Simulation summary

r2SCAN+U predicts that Bi₂FeO₆Y in R3, No. 146 has a vibrational Helmholtz energy A_vib at 50 K of 52 meV per atom, a vibrational Helmholtz energy A_vib at 100 K of 49 meV per atom, a vibrational Helmholtz energy A_vib at 200 K of 36 meV per atom, a vibrational Helmholtz energy A_vib at 298 K of 14 meV per atom, a vibrational Helmholtz energy A_vib at 600 K of -92 meV per atom and a vibrational Helmholtz energy A_vib at 1000 K of -290 meV per atom.
r²SCAN gives As₄Be₂GeSi in I4̄, No. 82 a vibrational Helmholtz energy A_vib at 50 K of 52 meV per atom, a vibrational Helmholtz energy A_vib at 100 K of 50 meV per atom, a vibrational Helmholtz energy A_vib at 200 K of 38 meV per atom, a vibrational Helmholtz energy A_vib at 298 K of 17 meV per atom, a vibrational Helmholtz energy A_vib at 600 K of -85 meV per atom and a vibrational Helmholtz energy A_vib at 1000 K of -278 meV per atom.
r²SCAN predicts that Ca₂F₂O₂ in C2/m, No. 12 has a vibrational Helmholtz energy A_vib at 50 K of 55 meV per atom, a vibrational Helmholtz energy A_vib at 100 K of 54 meV per atom, a vibrational Helmholtz energy A_vib at 200 K of 45 meV per atom, a vibrational Helmholtz energy A_vib at 298 K of 28 meV per atom, a vibrational Helmholtz energy A_vib at 600 K of -65 meV per atom and a vibrational Helmholtz energy A_vib at 1000 K of -245 meV per atom.
r2SCAN+U predicts that FeNa₄O₃ in Cc, No. 9 has a vibrational Helmholtz energy A_vib at 50 K of 48 meV per atom, a vibrational Helmholtz energy A_vib at 100 K of 46 meV per atom, a vibrational Helmholtz energy A_vib at 200 K of 34 meV per atom, a vibrational Helmholtz energy A_vib at 298 K of 12 meV per atom, a vibrational Helmholtz energy A_vib at 600 K of -93 meV per atom and a vibrational Helmholtz energy A_vib at 1000 K of -291 meV per atom.